With PBEsol, we obtain for polar orthorhombic (Pca21) Hf0.5Zr0.5O2 with Y on 3.12% of the cation sites, Sc on 3.12% of the cation sites and compensating vacancies on 1.56% of the O sites (stress-free, one quasi-random Hf15Zr15YScO63 cell, single domain, axis 1 the long one and 3 along the polarization as counted from fluorite) (remark: not checked against measurements) a piezoelectric tensor element e33 of -1.27 C/m², a piezoelectric tensor element e31 of -1.27 C/m², a piezoelectric tensor element e32 of -1.40 C/m², a piezoelectric tensor element e15 of -0.19 C/m² and a piezoelectric tensor element e24 of 0.71 C/m².

With r2SCAN, we obtain for a Ga atom (bonded to 4 O; 2.88 Å from the defect) at interstitial H (charge +1; as a hydroxyl; nearest metals Zn at 2.4 Å, In at 2.5 Å, Ga at 2.6 Å, Ga at 2.9 Å and In at 2.9 Å) in a-InGaZnO (In:Ga:Zn = 3:1:2) (remark: such values missed their lab check; a learned potential made the glass; includes a lasting rearrangement of the glass) a ⁷¹Ga quadrupolar coupling constant C_Q of -13.7 MHz and a quadrupolar asymmetry parameter η_Q of 0.88.

With r²SCAN+rVV10, we obtain for a shorted capacitor of tetragonal (P42/nmc) HfO2 (100) between W(110) electrodes (8 cation planes thick, clamped to the polar phase's lattice, pseudocubic indices, fourfold axis in the plane along the polar phase's long axis, bcc W strained to fit the film, abrupt single-domain model, at the wider of its two interfaces) (remark: not checked against measurements) an interlayer spacing between the last cation layer of the film and the first electrode layer of 2.67 Å, a corrugation of the electrode plane nearest the film of 0.23 Å, a Bader charge summed over the near half of the electrode, per interface area of 1.94 e/nm², an average net charge on the film's outermost oxygen atoms from Bader analysis of -1.27 e and a signed distance from the film's outermost cation plane to its outermost oxygen atom (outward positive) of 1.18 Å.

With HSE06 on r²SCAN geometries, we obtain for the 90 O atoms in amorphous In-Ga-Zn oxide (In:Ga:Zn = 1:1:2) (defect-free, quenched sample 3) (remark: such values missed their lab check; a learned potential made the glass) a mean absolute C_Q(¹⁷O) (all sites) of 3.43 MHz, an average absolute nuclear quadrupole coupling constant (C_Q) of ¹⁷O for the 35 sites with 3-fold metal coordination of 4.65 MHz and an average absolute nuclear quadrupole coupling constant (C_Q) of ¹⁷O for the 55 sites with 4-fold metal coordination of 2.65 MHz.

With ωB97M-V//ωB97X-D3(BJ), we obtain for gaseous ZrMeCl3 (name: trichloro(methyl)zirconium) (remark: not checked against measurements) a vertical ionization energy of 10.62 eV, an adiabatic ionization energy (AIE) of 9.66 eV, an EA_vert of 0.70 eV, an adiabatic electron affinity (AEA) of 1.27 eV and a VDE of the anion of 1.88 eV.

With r2SCAN, we obtain for an H atom (of a hydroxyl; nearest O at 1.035 and 1.50 Å; its O has Ga at 1.96 Å (which has 3 O), Zn at 1.99 Å (4 O), In at 2.30 Å (5 O)) at an O vacancy holding two H (charge +2; as one H on metal and a hydroxyl; the missing O was bonded to 2 In and 2 Ga; nearest metals Ga at 1.8 Å, Ga at 2.2 Å, In at 2.4 Å, In at 2.5 Å and Zn at 3.5 Å) in a-InGaZnO (In:Ga:Zn = 4:2:3) (remark: such values missed their lab check, which had only other elements; a learned potential made the glass) a ²H quadrupole coupling constant C_Q of 0.125 MHz and a quadrupolar asymmetry parameter η_Q of 0.03.

With r2SCAN, we obtain for the substitutional-interstitial Ag-C pair (Ag on the Cu site) in Cu (Fm-3m) (supercell of 108 sites, pair distance 2.16 Å, 4 shared host neighbours, C with 5 neighbouring Cu) a V_rel(pair) − ΣV_rel(isolated defects) of 0.5 Å³, a largest shift in position of any host atom of 0.28 Å, a q_Bader(Ag) of -0.04 e, a d_min(Ag-Cu) of 2.54 Å, an offset Δr(Ag) from the lattice site of 0.16 Å and a q_Bader(C) of -0.88 e.

Calculations on single Mo atom on free-standing ML 1H-WS2 with a pair of nearest-neighbour vacant S columns (adatom binding site, substrate supercell of 77 atoms) with r²SCAN+rVV10 yield a highest occupied level relative to vacuum on the atom side of -5.24 eV and an energy of the lowest unoccupied state referenced to the atom-side vacuum level of -4.52 eV.

With PBE0-D3(BJ)//ωB97X-D3(BJ), we obtain for the protolytic cleavage of a ligand from MoCl5 by HN(CH3)2 yielding Mo(N(CH3)2)Cl4 and HCl in the gas phase (remark: the same calculation in ωB97M-V missed its lab check on transition metals' reaction enthalpies) a ΔH_rxn at 298 K of -38.4 kJ mol⁻¹.

Calculations on P-4m2 Si3Ge with 0.694% of the Si atoms replaced by P (2.5×10²⁰ cm⁻³) (ordered alloy, periodic array of neutral dopants, site beside 4 Si, at the undoped r2SCAN lattice, site symmetry -42m, no spin-orbit coupling) with TASK on r²SCAN geometries (remark: the same calculation in HSE06 missed its lab check; another form is close in energy, and other methods may prefer it) yield an optical effective mass m*_opt from rigidly filling the undoped host's conduction band with as many electrons of 0.448 m_0 and an unscreened plasma frequency ħω_p (rigid-band model of the undoped host, same electron density) of 0.880 eV.

With HSE06, we obtain for a boron dopant on an oxygen site (B(O)) in o-HfO2 (Pca21) (Wyckoff 4a site, coordinated by 3 Hf and 1 O, mean neighbour distance 2.21 Å) (remark: an unsure finite-size correction; the host's gap may be too narrow) a (5+/3+) charge transition level above the VBM of 3.51 eV and a (5+/3+) charge transition level below the CBM of 2.57 eV.

With r2SCAN, we obtain for hcp-Ru STGB (10-11)[1-210] with Ni solute (Ru-site substitution, d = 1.9 Å from the GB plane, GB area per solute 0.66 nm²) (remark: this method missed its lab check) a solute segregation energy, referenced to a substitutional site in bulk Ru (negative values favour segregation) of -0.12 eV.

Calculations on an indium substitutional next to the vacancy (In(Al)–Va(Al)) in Al (at the energy minimum of the migration path) with r2SCAN (remark: the same calculation in PBEsol missed its lab check) yield a relaxation volume of 4.8 Å³.

With HSE06 on r²SCAN geometries, we obtain for an O atom (bonded to 3 In at 2.06 to 2.18 Å) in amorphous InGaZnO4 of low density (4.75 g/cm³) (defect-free, quenched sample 6) (remark: such values missed their lab check; a learned potential made the glass) a ¹⁷O quadrupole coupling constant (C_Q) of 3.19 MHz.

With PBEsol + Boltzmann transport with a constant mean free path, we obtain for ZrSi2-type HfSi2 (DFT-r2SCAN optimised structure, c_0 < a_0 < b_0) (remark: the same calculation in r2SCAN missed its lab check; so anisotropic that a polycrystal's value can lie far from the mean) an ordinary Hall coefficient for B ∥ a and ω_cτ ≪ 1 at 295 K (R_H < 0 for electrons) of -19.1 ×10⁻¹⁰ m³/C, an initial slope dρ_H/dB of the ordinary Hall resistivity for B ∥ b at 295 K (negative if electron-like) of -6.25 ×10⁻¹⁰ m³/C, a low-field ordinary Hall coefficient R_H at 295 K for B ∥ c of -20.3 ×10⁻¹⁰ m³/C and a direction-averaged ordinary low-field Hall coefficient R_H at 295 K (negative for electrons) of -15.2 ×10⁻¹⁰ m³/C.

Calculations on MeOH adsorbed on bare α-Al2O3(0001) (molecularly adsorbed at 0.73 per nm²) with r²SCAN+rVV10 yield a Q_Bader(adsorbate), net of 0.01 e and a shift in the local vacuum level above the surface upon adsorption of -0.54 eV.

Calculations on a Ga atom (bonded to 4 O; 3.03 Å from the defect) at an O vacancy holding one H (charge -1; as H on metal; the missing O was bonded to 1 In and 2 Ga; nearest metals Ga at 1.7 Å, In at 1.8 Å, Ga at 2.3 Å, Ga at 3.2 Å and Ga at 3.3 Å) in a-InGaZnO (In:Ga:Zn = 1:4:1) with LAK on r²SCAN geometries (remark: such values missed their lab check; a learned potential made the glass; metals trap two of the electrons, and in HSE06 such forms are almost never as stable as charge +1) yield a ⁷¹Ga quadrupolar coupling constant C_Q of 17.9 MHz.

Calculations on NH3(ads) → NH2(ads) + H(ads) on Ir(111) at a NH precoverage of 7.8 nm⁻² (slab area 1.03 × 10⁻¹⁴ cm² per cell) with harmonic transition-state theory on rev-vdW-DF2 (remark: this method missed its lab check on clean surfaces' barriers) yield a decadic logarithm of the forward rate coefficient in s⁻¹ at 200 °C of 1.5, a decadic logarithm of the forward rate coefficient in s⁻¹ at 300 °C of 3.4, a decadic logarithm of the forward rate coefficient in s⁻¹ at 400 °C of 4.7, a log10 of the reverse reaction rate per site in s⁻¹ at unit coverages and 300 °C of 5.3 and a log10 of the reactive uptake coefficient at 300 °C, excluding site blocking by the layer of -7.6.

Calculations on pristine monolayer hexagonal BN (h-BN), free-standing, with a single lithium atom on it (adatom binding site, substrate supercell of 72 atoms) with r²SCAN+rVV10 yield a highest occupied level relative to vacuum on the atom side of -2.93 eV and an energy of the lowest unoccupied state referenced to the atom-side vacuum level of -1.73 eV.

With HSE06, we obtain for a vacant tin site (Va(Sn)) in tetragonal rutile SnO2 (q = -2, S = 1, ~C_i) (remark: this charge is never the stable one) an integrated spin density summed over all O sites of 2.03 electrons and an integrated spin density summed over all Sn sites of -0.03 electrons.

With ωB97X-D3(BJ), we obtain for the exit-channel complex of the gas-phase TaF5 + Zn(C2H5)2 → Ta(C2H5)F4 + Zn(C2H5)F ligand exchange (singlet state) an entropy with respect to the infinitely separated reactants (298 K, 1 bar) of -163.0 J/(mol K), a fluorine–zinc interatomic distance (shorter additional reactant–reactant bond) of 2.11 Å, a Mayer bond order of the shorter additional F-Zn bond between the two reactants of 0.24, a d(F–Zn) of the longer extra bond linking the two reactants of 2.21 Å, a F-Zn Mayer bond index for the longer of the additional bonds between the reactant fragments of 0.18 and a net charge of the first reactant fragment from Hirshfeld population analysis of -0.26 e.

Calculations on gaseous SiH3(CF3)⁺ (doublet, cation of: (trifluoromethyl)silane) with ωB97X-D3(BJ) (remark: the ion is at best metastable) yield a ZPE correction of 1.032 eV, a harmonic wavenumber of the lowest-frequency vibration of 38 1/cm and an ω_max (harmonic) of 2351 1/cm.

With HISS, we obtain for a C dangling bond (backed by three Si) with added SH near the interface of SiO2 on the polar faces of 4H-SiC (distance from interface 2 0.9 Å, within 4H-SiC, (000-1) C-face in contact with SiO2) (remark: one site in one model; shallow levels aren't counted; a lower structure may be missing) an equilibrium defect charge at E_F − E_V = 0, referenced to the 4H-SiC valence band of 1 e and an equilibrium charge state at E_F = E_C in 4H-SiC of 0.00 e.

With r2SCAN, we obtain for polar Pca2₁ Hf0.5Zr0.5O2 containing Ca on 6.25% of cation sites together with compensating O-site vacancies on 3.12% of O sites (fully relaxed (zero stress), one Hf15Zr15Ca2O62 SQS realization, single ferroelectric domain, Voigt axes 1 ∥ long lattice vector and 3 ∥ P counted from fluorite) (remark: not checked against measurements) a d33 of -1.2 pm/V, a d31 of -1.8 pm/V, a d32 of -3.1 pm/V, a d15 of -2.8 pm/V, a d24 of 7.1 pm/V and an effective d33,f of a film clamped by its substrate, along c of -2.72 pm/V.

With scalar-relativistic r²SCAN, we obtain for an isolated pair of neutral Ni and Hf atoms (lowest electronic state found) a ΔE from the lowest to the next-lowest electronic configuration found at R = 0.3 Å of 0.43 eV, a ΔE from the lowest to the next-lowest electronic configuration found at R = 0.35 Å of 0.89 eV, a ΔE from the lowest to the next-lowest electronic configuration found at R = 0.4 Å of 0.87 eV, a ΔE from the lowest to the next-lowest electronic configuration found at R = 0.45 Å of 0.68 eV, a ΔE from the lowest to the next-lowest electronic configuration found at R = 0.5 Å of 1 eV and a ΔE from the lowest to the next-lowest electronic configuration found at R = 0.6 Å of 0.11 eV.

Calculations on an O atom (bonded to 1 In and 2 Ga; 3.76 Å from the defect) at interstitial H (charge -1; as H on metal; nearest metals Ga at 1.7 Å, Ga at 1.8 Å, Ga at 2.3 Å, Ga at 2.8 Å and In at 3.3 Å) in amorphous In-Ga oxide (In:Ga = 1:5) with r2SCAN (remark: not checked against measurements; a learned potential made the glass; usually not the lowest form at this charge; without the cell's charged background, about 0.2 eV higher per unit of positive charge; with the core hole its sign may differ) yield an O 1s binding energy shift without final-state effects, relative to the O average in the defect-free film of -0.60 eV and an initial-state O 1s core-level binding energy shift relative to the same atom in the defect-free structure of -0.11 eV.

With r2SCAN, we obtain for polar orthorhombic (Pca2_1) HfO2, Ce on 6.25% of cation sites, dopants filling adjacent cation planes in turn, planes normal to the polar phase's c axis (fully relaxed Hf30Ce2O64 supercell, single-domain, x_1 along the long axis and x_3 along P, with P referenced to fluorite) (remark: not checked against measurements) an elastic stiffness coefficient c44 (Voigt notation) of 94 GPa, an elastic stiffness coefficient c55 (Voigt notation) of 87 GPa and an elastic stiffness coefficient c66 (Voigt notation) of 128 GPa.

Calculations on an aluminum dopant on a silicon site next to a vacant oxygen site (Al(Si)–Va(O)) in α-quartz SiO2 (P3221) (q = 0, S = 1/2, approximately C1 symmetry) with PBEsol on HSE06 geometries (remark: this charge is never the stable one) yield an integrated spin density summed over all Al sites of 0.16 electrons, an integrated spin density summed over all O sites of 0.29 electrons and an integrated spin density summed over all Si sites of 0.55 electrons.

With LDA on r²SCAN+rVV10 geometries, we obtain for a (11-20) slab in vacuum with 10 cation layers cleaved from bulk wurtzite AlN (space group P6_3mc) (3 HF(ads) per side per cell, cell area 27 Å²) (remark: not checked against measurements; sensitive to the arrangement of H) an abs. face-to-face vacuum-level offset of 0.01 eV.

Calculations on interstitial O in TiSi2 (Fddd) (under 1 bar each of H2O and H2, if no compound forms) with r2SCAN (remark: not checked against measurements) yield a log10 of the equilibrium concentration of dissolved O in atoms per host atom at 100 °C of -19.0, a log10 of the equilibrium concentration of dissolved O in atoms per host atom at 400 °C of -11.4 and a log10 of the equilibrium concentration of dissolved O in atoms per host atom at 800 °C of -7.7.

Calculations on the gas-phase dissociation B(OiPr) → B + OiPr with ωB97M-V//ωB97X-D3(BJ) (remark: not checked against measurements) yield a BDE(0 K) of 6.40 eV.

With r²SCAN ΔSCF, we obtain for an O atom (neighbours Zn at 1.91 Å (which has 3 O), Zn at 2.01 Å (4 O), Zn at 2.08 Å (4 O), Zn at 2.11 Å (4 O), Zn at 2.47 Å (5 O)) in amorphous indium-zinc oxide (1:3 In:Zn) (melt-quench model no. 3, without defects) (remark: not checked against measurements; a learned potential made the glass) a XPS chemical shift ΔE_b of the O 1s level relative to its mean in the defect-free film of 0.00 eV.